* Co2As2O7 (Cm): r²SCAN+U mean phonon frequency (Co) 186 cm-1, mean phonon frequency (As) 326 cm-1, mean phonon frequency (O) 461 cm-1
* K₂Na₄Be₂O₅ (No. 136): r2SCAN mean phonon frequency (K) 142 cm-1, mean phonon frequency (Na) 214 cm-1, mean phonon frequency (Be) 712 cm-1, mean phonon frequency (O) 380 cm-1
* LaHf₂F₁₁ (No. 72): r2SCAN mean phonon frequency (La) 151 cm-1, mean phonon frequency (Hf) 181 cm-1, mean phonon frequency (F) 290 cm-1
* CuSc2B4O10 (P21/c): r2SCAN mean phonon frequency (Cu) 222 cm-1, mean phonon frequency (Sc) 266 cm-1, mean phonon frequency (B) 836 cm-1, mean phonon frequency (O) 563 cm-1
* Gd₂HfO₅ (No. 62): r2SCAN mean phonon frequency (Gd) 134 cm-1, mean phonon frequency (Hf) 182 cm-1, mean phonon frequency (O) 415 cm-1
* MnPdAsO₆ (No. 15): r²SCAN+U mean phonon frequency 418 cm-1, Debye temperature of the mean phonon frequency 802 K, widest phonon gap 24 cm-1, zero point energy 77.8 meV/atom, isochoric specific heat at 298 K 0.478 J/(g K)
* CdIn₂SnAs₄ (No. 121): r²SCAN+rVV10 mean phonon frequency (Cd) 100 cm-1, mean phonon frequency (In) 119 cm-1, mean phonon frequency (Sn) 135 cm-1, mean phonon frequency (As) 171 cm-1
* Ti3Ni4Bi4 (I-42m): r2SCAN mean phonon frequency (Ti) 217 cm-1, mean phonon frequency (Ni) 200 cm-1, mean phonon frequency (Bi) 105 cm-1
* MgSnAsP (No. 24): r²SCAN+rVV10 mean phonon frequency (Mg) 246 cm-1, mean phonon frequency (Sn) 135 cm-1, mean phonon frequency (As) 163 cm-1, mean phonon frequency (P) 270 cm-1
* BaMnSiSe4 (P21/m): r²SCAN+rVV10 mean phonon frequency (Ba) 74 cm-1, mean phonon frequency (Mn) 133 cm-1, mean phonon frequency (Si) 365 cm-1, mean phonon frequency (Se) 131 cm-1
* Cu₂GeS₃ (No. 44): r2SCAN mean phonon frequency 206 cm-1, Debye temperature of the mean phonon frequency 395 K, widest phonon gap 54 cm-1, zero point energy 38.3 meV/atom, isochoric specific heat at 298 K 0.458 J/(g K) [experimental value: Cu2GeS3 (Cc): Debye temperature = 254 K (300 K)]
* ullmannite-type IrSbSe (P213): r2SCAN mean phonon frequency (Ir) 146 cm-1, mean phonon frequency (Sb) 173 cm-1, mean phonon frequency (Se) 195 cm-1
* Sr₄FeRuO₈ (No. 65): r²SCAN+U mean phonon frequency (Sr) 136 cm-1, mean phonon frequency (Fe) 256 cm-1, mean phonon frequency (Ru) 274 cm-1, mean phonon frequency (O) 373 cm-1
* SrMnIrO₆ (No. 149): r²SCAN+U mean phonon frequency (Sr) 125 cm-1, mean phonon frequency (Mn) 325 cm-1, mean phonon frequency (Ir) 195 cm-1, mean phonon frequency (O) 454 cm-1
* changchengite (BiIrS): r2SCAN mean phonon frequency (Bi) 124 cm-1, mean phonon frequency (Ir) 137 cm-1, mean phonon frequency (S) 295 cm-1
* SrCo₂(AsO₄)₂ (No. 2): r²SCAN+U mean phonon frequency (Sr) 125 cm-1, mean phonon frequency (Co) 198 cm-1, mean phonon frequency (As) 327 cm-1, mean phonon frequency (O) 455 cm-1
* RbK(NO₃)₂ (No. 15): r2SCAN mean phonon frequency (Rb) 76 cm-1, mean phonon frequency (K) 125 cm-1, mean phonon frequency (N) 932 cm-1, mean phonon frequency (O) 446 cm-1
* LaAs2P (Pm): r2SCAN mean phonon frequency 163 cm-1, Debye temperature of the mean phonon frequency 312 K, widest phonon gap 82 cm-1, zero point energy 30.3 meV/atom, isochoric specific heat at 298 K 0.293 J/(g K)
* Zn₃Sn₂O₇ (No. 36): r2SCAN mean phonon frequency (Zn) 177 cm-1, mean phonon frequency (Sn) 211 cm-1, mean phonon frequency (O) 447 cm-1
* SrPt(BO3)2 (R-3): r2SCAN mean phonon frequency (Sr) 135 cm-1, mean phonon frequency (Pt) 201 cm-1, mean phonon frequency (B) 890 cm-1, mean phonon frequency (O) 526 cm-1
* Sr₂Zn₂O₂TeS (No. 156): r2SCAN mean phonon frequency (Sr) 129 cm-1, mean phonon frequency (Zn) 152 cm-1, mean phonon frequency (O) 377 cm-1, mean phonon frequency (Te) 111 cm-1, mean phonon frequency (S) 207 cm-1
* LaMg₂MnN₄ (No. 31): r2SCAN mean phonon frequency (La) 117 cm-1, mean phonon frequency (Mg) 315 cm-1, mean phonon frequency (Mn) 333 cm-1, mean phonon frequency (N) 479 cm-1
* In₂Se₃ (No. 9): r²SCAN+rVV10 mean phonon frequency (In) 123 cm-1, mean phonon frequency (Se) 140 cm-1
* Sr₂GaSiP (No. 11): r²SCAN+rVV10 mean phonon frequency 167 cm-1, Debye temperature of the mean phonon frequency 321 K, widest phonon gap 50 cm-1, zero point energy 31.1 meV/atom, isochoric specific heat at 298 K 0.384 J/(g K)
* Ti2In5 (P4/mbm): r2SCAN mean phonon frequency (Ti) 192 cm-1, mean phonon frequency (In) 110 cm-1
* ZnSi64 (P-43m): r2SCAN mean phonon frequency (Zn) 137 cm-1, mean phonon frequency (Si) 331 cm-1
* SrCa₈As₆ (No. 148): r²SCAN+rVV10 mean phonon frequency (Sr) 106 cm-1, mean phonon frequency (Ca) 170 cm-1, mean phonon frequency (As) 131 cm-1
* SrLa2O4 (Pnma): r2SCAN mean phonon frequency (Sr) 121 cm-1, mean phonon frequency (La) 138 cm-1, mean phonon frequency (O) 309 cm-1
* SiNF (Pmn21): r²SCAN+rVV10 mean phonon frequency (Si) 562 cm-1, mean phonon frequency (N) 704 cm-1, mean phonon frequency (F) 350 cm-1
* HoAsS (No. 62): r2SCAN mean phonon frequency (Ho) 109 cm-1, mean phonon frequency (As) 153 cm-1, mean phonon frequency (S) 253 cm-1
* CaMg₂F₆ (No. 12): r2SCAN mean phonon frequency (Ca) 213 cm-1, mean phonon frequency (Mg) 361 cm-1, mean phonon frequency (F) 291 cm-1
* Rb₄CaBr₆ (No. 167): r²SCAN+rVV10 mean phonon frequency (Rb) 70 cm-1, mean phonon frequency (Ca) 185 cm-1, mean phonon frequency (Br) 84 cm-1